When TlNiInCl₆ in #149 is calculated with r2SCAN+U+rVV10, the average Tl Bader charge is 0.80 e, the average Ni Bader charge is 1.19 e, the average In Bader charge is 1.75 e and the average Cl Bader charge is -0.62 e.
When LaRhBi₂ in #139 is calculated with r2SCAN+rVV10, the unscreened free-electron (Drude) plasma energy is 3.61 eV, the lowest bare plasma energy over all polarisations is 2.45 eV, the energy of the lowest-lying plasmon is 13.18 eV, the plasmonic quality factor −ε_1/ε_2 at 633 nm is 0.22, the solar absorptivity of the opaque material is 41 % and the visible transmittance T_vis at a film thickness of 10 nm is 33 %.
We ran r²SCAN on Ta8WMo2 in C2/m and found that its average Ta Bader charge is 0.28 e, its average W Bader charge is -0.98 e and its average Mo Bader charge is -0.62 e.
We ran r²SCAN on BaSrHgSn in #216 and found that its heat of formation is -0.7 eV/atom.
We ran r²SCAN on Y₄Au₃Si in #25 and found that its heat of formation is -0.9 eV/atom.
We ran r²SCAN on SrIr₆In₁₂ in #166 and found that its ρλ product along the least favorable axis is 26.5 ×10⁻¹⁶ Ω m².
We ran r²SCAN on NdPO4 in P6222 and found that its mean Nd Bader volume is 16.7 Å^3, its mean P Bader volume is 2.8 Å^3 and its mean O Bader volume is 16.1 Å^3.
When IrPtSn₂ in #164 is calculated with r²SCAN, the absorption cross section per unit volume of a small sphere in water from 400 to 700 nm is 19 μm²/μm³ and the absorption cross section per unit volume of a small sphere in water from 700 to 1350 nm is 7.3 μm²/μm³.
We ran r²SCAN on CsCaH2F in P4/mmm and found that its splitting of the top two valence bands is 0.00 eV.
When RbNpCl5 in C2/c is calculated with r2SCAN+U, the Rb 4p orbital occupancy per atom is 6.0, the centroid of the occupied Rb 4p PDOS (E_VBM = 0) is -8.92 eV, the Np 6d orbital occupancy per atom is 2.1, the Np 5f orbital occupancy per atom is 3.8, the centroid of the occupied Np 5f PDOS (E_VBM = 0) is -0.93 eV and the Cl 3p orbital occupancy per atom is 5.4.
We ran r²SCAN on La₂Cu₅Si₃ in #72 and found that its imaginary part of the dielectric constant due to interband transitions at 0.5 eV is 95, its imaginary part of the dielectric constant due to interband transitions at 0.75 eV is 45, its imaginary part of the dielectric constant due to interband transitions at 1 eV is 32, its imaginary part of the dielectric constant due to interband transitions at 1.25 eV is 22, its imaginary part of the dielectric constant due to interband transitions at 1.5 eV is 14 and its imaginary part of the dielectric constant due to interband transitions at 2 eV is 9.7.
We ran r2SCAN+rVV10 on LaMo₆Te₈ in #148 and found that its DOS at E_F with SOC is 0.57 per eV per atom.